{"formula": "Ba2NiSi3", "sg": "P-62m", "case": "Ge substituting for Si (site 1 of 2), 1 in 18", "xc": "r²SCAN", "N(E) within ~0.4 eV of EF [states/eV per atom]": 0.344}
{"formula": "hexagonal titanium niobium germanide (TiNbGe)", "sg": "P6̄2m", "case": "(101̄0) surface plane, 11.9 Å thick film", "xc": "r2SCAN+SOC", "remark": "doubtful: it includes the strain energy of another functional's geometry", "surface energy γ [J/m2]": 2.37}
{"formula": "monoclinic Zr₈CN₂", "sg": "C2/m", "case": "(001) surface plane, 14.6 Å thick film", "xc": "SOGGA", "remark": "doubtful: it includes the strain energy of another functional's geometry", "surface energy γ [J/m2]": 1.73}
{"formula": "BaCuO2", "sg": "P3121", "xc": "v2-sregTM", "N(E) within ~0.4 eV of EF [states/eV per atom]": 0.540}
{"formula": "RuO2", "sg": "P42/mnm", "case": "Pd substituting for Ru, 1 in 8", "xc": "r²SCAN", "N(E) within ~0.4 eV of EF [states/eV per atom]": 0.522}
{"formula": "monoclinic ordered Hf₀.₅Ti₀.₅Se₁.₅Te₀.₅", "sg": "Pm", "case": "2D sheet, thickness 1 layer", "xc": "HISS", "remark": "doubtful", "electron affinity χ [eV]": 4.87}
{"formula": "Au12InSi", "sg": "R-3", "xc": "DFT-LDA", "N(E) within ~0.4 eV of EF [states/eV per atom]": 0.279}
{"formula": "orthorhombic CdSnO₃", "case": "Au-on-Cd substitution, 1 of 8 replaced", "xc": "GGA-PBEsol", "ΔE_sub [eV]": 3.71}